Computed values

| formula | case | method | remark | result |
|---|---|---|---|---|
| CNH₂* → NH₂* + C* on the (101) facet of θ-CuAl₂, Al/Cu-terminated | - | harmonic transition-state theory on r2SCAN+rVV10//rev-vdW-DF2 | the same calculation in rev-vdW-DF2 missed its lab check on barriers; the surface itself rearranges | 300 °C reverse rate constant per site at unit coverages, log10(k/s⁻¹) -1.8 |
| reaction SiH3Cl* → SiH3* + Cl* on Si-terminated PtSi(011) (axes b < a < c) precovered with 6.3 Cl per nm² | cell cross-section 1.58 nm^2 | harmonic transition-state theory on r2SCAN+rVV10//rev-vdW-DF2 | the same calculation in rev-vdW-DF2 missed its lab check on clean surfaces' barriers; the layer rearranges into a higher form than its reference, and a lower one may exist; the surface itself rearranges | 300 °C reverse rate constant per site at unit coverages, log10(k/s⁻¹) 0.7 |
| fragmentation of surface-bound SiH₃SiH into SiH₃ and SiH adsorbates on NiSi(010) (Ni and Si in the terminating layer, unit cell edges b < a < c) | - | harmonic transition-state theory on rev-vdW-DF2 | this method missed its lab check on barriers; a pose with a barely broken bond is lower; the saddle has no imaginary mode on a rigid slab; the saddle is mainly another motion than the bond's breaking | 300 °C reverse rate constant per site at unit coverages, log10(k/s⁻¹) 7.8 |
| NiCl₂* dissociation to NiCl* and Cl* on the Al/Ni-terminated NiAl(110) surface at a preadsorbed H coverage of 12.8 nm⁻² | cell cross-section 0.94 nm^2 | harmonic transition-state theory on r2SCAN+rVV10//rev-vdW-DF2 | the same calculation in rev-vdW-DF2 missed its lab check on clean surfaces' barriers; the barrier may be too high, as the path starts above the reactants' lowest state; the saddle has no imaginary mode on a rigid slab; the layer rearranges into a higher form than its reference, and a lower one may exist | 300 °C reverse rate constant per site at unit coverages, log10(k/s⁻¹) 6.7; log10 of the reactive uptake coefficient at 300 °C, excluding site blocking by the layer 0.0 |
| the reaction H2O2* → 2 OH* on Mo(110) precovered with 1.8 CH2CHCHCH2 per nm² | 1.12 nm² cell | harmonic transition-state theory on optB88-vdW//rev-vdW-DF2 | the same calculation in rev-vdW-DF2 missed its lab check on clean surfaces' barriers; the layer has a lower arrangement that the search missed; a lower path, on which other bonds change too, may exist; no saddle, as the path falls straight to the products; may be too fast, as any rise to the separated fragments isn't counted; a reactant or product has no intact minimum | 300 °C reverse rate constant per site at unit coverages, log10(k/s⁻¹) -31.5 |
| HCOOH* → CHOH* + O* step on the (0001) facet of Ru precovered with 1.3 DMPD per nm² | 1.59 nm² cell, dmpd: 2,4-dimethylpentadienyl | harmonic transition-state theory on rev-vdW-DF2 | this method missed its lab check on clean surfaces' barriers; an adsorbed state may be short-lived | 300 °C reverse rate constant per site at unit coverages, log10(k/s⁻¹) 3.5 |
| the reaction Si3H8* → SiH3SiHSiH3* + H* on Co/Si-terminated CoSi(100) precovered with 3.4 CO per nm² | 1.17 nm² cell | harmonic transition-state theory on optB88-vdW//rev-vdW-DF2 | the same calculation in rev-vdW-DF2 missed its lab check on clean surfaces' barriers; an adsorbate has partly split; the barrier may be too low, as DFT didn't follow the whole path | 300 °C reverse rate constant per site at unit coverages, log10(k/s⁻¹) 5.9 |
| the reaction SiH3CH3* → CH3* + SiH3* on Ru/Si-terminated CsCl-type RuSi(110) precovered with 14.4 Si per nm² | 0.97 nm² cell | harmonic transition-state theory on rev-vdW-DF2 | this method missed its lab check on clean surfaces' barriers; the surface itself rearranges; the layer rearranges into a higher form than its reference, and a lower one may exist | 300 °C reverse rate constant per site at unit coverages, log10(k/s⁻¹) -9.2 |
| Si₃H₈(ads) → SiH₃SiH₂SiH₂(ads) + H(ads) on tetragonal WSi₂(112) (Si termination, Si precoverage 9.6 nm⁻²) | cell cross-section 1.24 nm^2 | harmonic transition-state theory on r2SCAN+rVV10//rev-vdW-DF2 | the same calculation in rev-vdW-DF2 missed its lab check on clean surfaces' barriers; the surface itself rearranges | 300 °C reverse rate constant per site at unit coverages, log10(k/s⁻¹) -2.3 |
| reaction MoCp2* → Mo(cyclo[CCHCHCHCH])(Cp)* + H* on Si-terminated tetragonal MoSi2(112) | - | harmonic transition-state theory on rev-vdW-DF2 | this method missed its lab check on barriers; an adsorbate's ring lies on the surface, and has nearly left its metal; the barrier may be too low, as DFT didn't follow the whole path | 300 °C reverse rate constant per site at unit coverages, log10(k/s⁻¹) -6.2 |
| the reaction Ti(CH3)Cl3* + H* → Ti(CH3)Cl2* + HCl* on Si-terminated C49-TiSi2(021) (axes a < c < b) | - | harmonic transition-state theory on RPBE//rev-vdW-DF2 | the surface itself rearranges; only an estimate, as no saddle converged | 300 °C reverse rate constant per site at unit coverages, log10(k/s⁻¹) 8.2 |
| the reaction Si3H8* → SiH3SiH2* + SiH3* on Si-terminated NbSi2(10-12) precovered with 7.8 CH3O per nm² | 1.53 nm² cell | harmonic transition-state theory on optB88-vdW//rev-vdW-DF2 | the same calculation in rev-vdW-DF2 missed its lab check on clean surfaces' barriers; the surface itself rearranges; an adsorbed state may be short-lived; the layer rearranges into a higher form than its reference, and a lower one may exist; only an estimate, as no saddle converged | 300 °C reverse rate constant per site at unit coverages, log10(k/s⁻¹) 4.8 |
| the reaction Rh(EtCp)(cod)* + H* → Rh(cod)* + EtCpH* on Rh(211) | EtCpH: 1-ethylcyclopentadiene, cod: 1,5-cyclooctadiene | harmonic transition-state theory on optB88-vdW//rev-vdW-DF2 | the same calculation in rev-vdW-DF2 missed its lab check on barriers; the saddle is only one stage's, and another may be higher; a lower path, on which other bonds change too, may exist; the barrier may be far too high, as the path may not begin at the reactant's lowest pose; DFT didn't follow the whole path | 300 °C reverse rate constant per site at unit coverages, log10(k/s⁻¹) -9.1 |
| SiI₃OH(a) → SiI₃(a) + OH(a) at the Si-terminated Mo₅Si₃(110) surface | - | harmonic transition-state theory on rev-vdW-DF2 | this method missed its lab check on barriers; the path may rise further; only an estimate, as no saddle converged | 300 °C reverse rate constant per site at unit coverages, log10(k/s⁻¹) 1.1; log10 of the reaction probability per incident gas molecule at 300 °C 0.0 |
| the reaction AlCpI2* → AlCpI* + I* on Al-terminated Ni2Al3(10-11) | - | harmonic transition-state theory on RPBE//rev-vdW-DF2 | - | 300 °C reverse rate constant per site at unit coverages, log10(k/s⁻¹) 7.6; log10 of the reaction probability per incident gas molecule at 300 °C 0.0 |
| SiFN(CH₃)₂* → N(CH₃)₂* + SiF* on Co/Si-terminated CoSi₂(110) | - | harmonic transition-state theory on RPBE//rev-vdW-DF2 | - | 300 °C reverse rate constant per site at unit coverages, log10(k/s⁻¹) 4.9 |